| compound | space group | case | theory | remark | result |
|---|---|---|---|---|---|
| the gas-phase dissociation Rh(CNMe)⁻ → Rh⁻ + CNMe | - | CNMe: methyl isocyanide | ωB97M-V//ωB97X-D3(BJ) | not checked against measurements; unsure, as CCSD(T) disagrees; an atom's spin-orbit lowering may be too small | dissociation energy at 0 K 1.50 eV |
| yttrium-doped wurtzite Ga<sub>0.75</sub>Sc<sub>0.25</sub>N (4.17% of cation sites) | - | stress-free, one quasi-random Ga34Sc12Y2N48 cell, uniform polarization reversal through the layered hexagonal structure | r²SCAN+rVV10 | - | spontaneous polarization (half the charge switched along c) 117.4 μC/cm²; mean travel of the anions relative to the cations 1.193 Å; effective charge of an anion over its travel -3.00 e |
| gas-phase dissociation RuCpCl⁻ → RuCl + Cp⁻ | - | - | ωB97M-V//ωB97X-D3(BJ) | not checked against measurements; unsure, as CCSD(T) disagrees; a ground state's spin is unsure | dissociation energy at 0 K 3.32 eV |
| third transition state in the aqueous cleavage of the Ge-Ge bond of Ge(GeH3)3-GeH3 (a cluster model of germanium) by water | - | 3 further explicit waters, in pure water, direct path with no adduct; at this point: H transfer | B3LYP-D4/C-PCM | - | Ge-Ge distance (bond to the leaving group) 4.283 Å; magnitude of the imaginary frequency 783 cm-1 |
| interstitial H near the interface of SiO2 on the polar faces of 4H-SiC | - | 1.5 Å into the amorphous SiO2 from interface 2, the C face, (000-1), of 4H-SiC against SiO2, bonded to 2 O at charge +1, bonded to 1 O at charge -1 | DFT-r2SCAN | one site in one model; a metastable level in HSE06; the H stays a proton, with its electrons on the stack's own atoms; the same calculation in HSE06 missed its lab check | transition level above valence band of 4H-SiC (+1/0) 1.57 eV |
| Sn | I4<sub>1</sub>/amd, tetragonal | slip on (110) with slip vector [001] | RPBE on r²SCAN geometries | not checked against measurements | unstable stacking fault energy (relaxed only along the normal) 191 mJ/m² |
| monoclinic (P21/c) ZrO<sub>2</sub> with Y on 6.25% and Ga on 6.25% of cation sites and compensating vacancies on 3.12% of O sites | - | stress-free, one quasi-random Zr28Y2Ga2O62 cell | r²SCAN+rVV10 | - | mean Bader charge of Y 2.24 e; mean Bader charge of Zr 2.68 e; mean Bader charge of Ga 2.00 e; mean Bader charge of O -1.35 e |
| an O vacancy near the interface of amorphous Al2O3 on amorphous In3GaZn2O8 | - | 5.2 Å into the amorphous Al2O3 from interface 1, at a site bonded to 4 Al | TASK | one site in one model; one charge is only metastable; the same calculation in HSE06 missed its lab check | transition level above valence band of amorphous In3GaZn2O8 (+1/0) 2.61 eV |
| Heusler LuPd<sub>2</sub>In | Fm-3m, cubic | r2SCAN structure | r²SCAN + Boltzmann transport with a constant mean free path | this method missed its lab check; the mean Hall coefficient's sign depends on the scattering that is assumed | ordinary weak-field Hall coefficient at 295 K (negative if electron-like) 0.857 ×10⁻¹⁰ m³/C |
| BCl<sub>3</sub> on hydroxylated monoclinic ZrO<sub>2</sub>(-111) with 4.5 bridging OH per nm² | - | coverage 0.75 per nm², intact | r²SCAN+rVV10 | a bond of the surface opens | shortest bond from adsorbate Cl to surface Zr 2.88 Å; shortest bond from adsorbate B to surface O 1.40 Å; shortest hydrogen bond (O-H···Cl, from the surface's H to the acceptor) 2.30 Å; largest change in B-Cl bond length on adsorption 0.191 Å |
| a-InGaZnO (In:Ga:Zn = 2:3:1) | - | O atom (bonded to 1 In and 2 Ga; 2.67 Å from the defect) at an O vacancy holding one H (charge +1; as H on metal; the missing O was bonded to 1 In and 2 Ga; nearest metals Ga at 1.7 Å, In at 2.0 Å, Ga at 2.8 Å, Ga at 2.9 Å and Ga at 3.3 Å) | LAK on r²SCAN geometries | such values missed their lab check; a learned potential made the glass; the sign means little, as η is near 1 | quadrupole coupling C_Q of ¹⁷O 4.22 MHz |
| bare C54 TiSi<sub>2</sub>(001) surface | - | reaction Hf(NMe2)4 → Hf(NMe2)3* + NMe2* (Hf(NMe2)4 = tetrakis(dimethylamido)hafnium) at a full inhibitor layer of acetic acid (bound by AcOH → C2H3O2* + H*; 3.2 per nm²), less one molecule per cell,, 1.57 nm² cell | rev-vdW-DF2//r²SCAN+rVV10 | not checked against measurements; other bonds change too; the slab has a lower form | reaction energy (from the separated reactants to the adsorbed products) 0.30 eV |
| dissociation of adsorbed CCCHCHCHO into adsorbed CHCHCHCC and O on Cu(111) | - | - | rev-vdW-DF2 | this method missed its lab check | activation barrier from the adsorbed reactant 1.55 eV |
| rock-salt MgO | - | V<sub>Mg</sub>-Li<sub>Mg</sub> complex, in its lowest form at each charge | DFT-r2SCAN | the supercell may bias an open shell's anisotropy; not checked against measurements | lowest principal value of the elastic dipole (positive if it expands the crystal) (charge 0) -2.4 eV; middle principal value of the elastic dipole (positive if it expands the crystal) (charge 0) 5.6 eV; highest principal value of the elastic dipole (positive if it expands the crystal) (charge 0) 8.4 eV |
| H⁺ release by C<sub>3</sub>H<sub>8</sub>NO<sub>2</sub>⁺ in water to form its conjugate base C<sub>3</sub>H<sub>7</sub>NO<sub>2</sub> | - | ligand, in any protonation state: L-alaninate | ωB97M-V/C-PCM//B3LYP-D4 with no outer waters and a literature proton hydration energy | the same calculation in ωB97M-V/SMD missed its lab check | pKa at 25 °C 2.0 |
| second activated complex formed as H<sub>3</sub>PO<sub>4</sub> splits the silicon–nitrogen bond of Si(CH<sub>3</sub>)<sub>2</sub>(NH<sub>2</sub>)-NHSiH<sub>3</sub> (a cluster mimicking SiCN) in aqueous solution | - | 3 further explicit waters, etchant at 1 mol/L, associative path; at this point: H transfer | ωB97M-V/SMD//B3LYP-D4 | - | Si-N Wiberg bond order (bond to the leaving group) 0.66; intrinsic atomic orbital charge on the central Si 1.57 e; intrinsic atomic orbital charge on the leaving N -1.06 e |
| pair of neutral Cl and Ag atoms in vacuum | - | lowest electronic state found, the interaction energy over the bare nuclei's repulsion | scalar-relativistic r²SCAN | not checked against measurements | screening function (0.6 Å apart) 0.0438; screening function (0.7 Å apart) 0.0308; screening function (0.8 Å apart) 0.0208; screening function (0.9 Å apart) 0.0140; screening function (1 Å apart) 0.00957; screening function (1.1 Å apart) 0.00663 |
| the reaction CCHCHCCHC* → CHCCHCHC* + C* on Rh(111) precovered with 4.0 CO per nm² | - | 1.01 nm² cell | r²SCAN+rVV10//rev-vdW-DF2 | not checked against measurements; the slab's lower magnetic state isn't used | reaction energy (each species adsorbed separately) 0.20 eV |
| amorphous gallium-zinc oxide (5:1 Ga:Zn) | - | O atom (neighbours Ga at 1.82 Å (which has 4 O), Ga at 1.83 Å (4 O), Zn at 2.11 Å (5 O); 2.65 Å from the defect) at an O vacancy (charge +2; the missing O was bonded to 3 Ga; nearest metals Ga at 2.3 Å, Ga at 2.3 Å, Ga at 2.6 Å, Ga at 2.8 Å and Ga at 3.5 Å) | DFT-r2SCAN | not checked against measurements; a learned potential made the glass; without the cell's charged background, about 0.2 eV higher per unit of positive charge; with the core hole its sign may differ | initial-state O 1s binding-energy shift (relative to its element's mean in the defect-free film) -0.17 eV; initial-state O 1s binding-energy shift (relative to the same atom without the defect) -0.45 eV |
| ferroelectric o-phase (Pca21) Hf<sub>0.5</sub>Zr<sub>0.5</sub>O<sub>2</sub> (001) layer between two grounded Zr-terminated ZrB<sub>2</sub> (0001) contacts | - | 8 cation planes thick, ordered alloy, AlB2-type ZrB2 strained to fit the film, abrupt single-domain model, polarization counted from cubic fluorite | PBEsol on r²SCAN+rVV10 geometries | the same calculation in HSE06 missed its lab check; the film became distorted at an interface | electron barrier (interface that the polarization points away from) 0.76 eV; electron barrier (interface that the polarization points toward) 0.41 eV; hole barrier (interface that the polarization points away from) 3.27 eV; hole barrier (interface that the polarization points toward) 3.61 eV |
| Ni<sub>2</sub>Al<sub>3</sub> | P-3m1, trigonal | Al randomly substituted for Ni, 3.0 per 100 lattice sites, or 8% of the Ni sites, atoms at rest, averaged over directions | PBEsol + Kubo-Greenwood | not checked against measurements; the extrapolation to zero broadening is over 20% unsure | residual resistivity 15.5 μΩ cm; residual resistivity per defect concentration 5.2 μΩ cm per % of sites |
| regular Si-Si bond with added NH near the interface of Si4O5N2 on Si(001) | - | 1.0 Å into the Si from interface 1 | HISS | one site in one model; shallow levels aren't counted; a lower structure may be missing | stable charge across the gap of Si 0.00 e |
| 2H-MoS<sub>2</sub> | - | In<sub>Mo</sub> defect | r²SCAN+rVV10 with HSE06 band edges | a lower state may be missing; this method missed its lab check | transition level above valence band (0/-1) 0.52 eV; transition level below conduction band (0/-1) 0.96 eV; transition level above valence band (-1/-2) 0.99 eV; transition level below conduction band (-1/-2) 0.48 eV |
| the reaction Al(CH3CH(CH2)CH3)2F* → Al(CH3CH(CH2)CH3)F* + CH3CH(CH2)CH3* on Al/Rh-terminated RhAl(110) | - | - | RPBE//rev-vdW-DF2 | - | activation barrier from the adsorbed reactant 0.20 eV; energy of the transition state relative to the gas-phase reactant -0.13 eV |